r2SCAN+SOC predicts that the (11-20) facet of Cd2Zn2S3Te [R3m] (4.0 Å film) (remark: doubtful: it includes the strain energy of another functional's geometry) has a surface energy of 0.22 J/m². PBEsol+DMFT gives Rh3Pt4 [Fmmm] a largest lasting moment of a d shell in the paramagnet of 0.256 μB, a largest instantaneous moment of a d shell of 1.314 μB and a mass enhancement of the quasiparticles of 1.150.